Computed values

Task: estimate the r2SCAN+U result for NiVF8 (P-1, triclinic).
Answer: calculated density 3.30 g/cm³ and energy relative to competing phases 11 meV per atom

Task: estimate the a test of r2SCAN+U's magnetic order (no splitting calculated) result for Ba3NiO4 (R3c, rhombohedral).
Answer: average altermagnetic splitting ⟨ΔE⟩ from HSE06 0.000 eV

Q: What does r2SCAN+U give for NaSiBO4 (P-3, trigonal)?
A: The calculated smallest direct band-gap energy Eg,dir is 6.77 eV.

Task: estimate the r2SCAN+rVV10 result for Li8NdC (I4/mmm, tetragonal) (remark: 4f moments left out).
Answer: net spin moment 0.00 Bohr magnetons per atom

Q: What does r2SCAN meta-GGA give for Mn3Si (trimanganese silicide) (Pm-3n, cubic) (non-spin-polarized)?
A: The calculated density is 7.54 g/cm³, the E_coh is 3.51 eV per atom and the electronic DOS g(EF) is 1.60 per eV per atom.
In the lab, Mn3Si (low temperature form, Fm-3m) shows a density of 6.71 g/cm³ (pycnometry).

Q: What does r2SCAN+U give for HgMnF6 (R-3, rhombohedral)?
A: The average volume per atom is 13.3 Å^3/atom.

Q: What does r2SCAN+rVV10 give for CsReO2F4 (Cm, monoclinic)?
A: The net spin moment is 0.00 Bohr magnetons per atom.

Q: What does an optimally tuned hybrid with spin-orbit coupling give for LiThON (R-3m, rhombohedral)?
A: The calculated bandgap energy is 4.48 eV.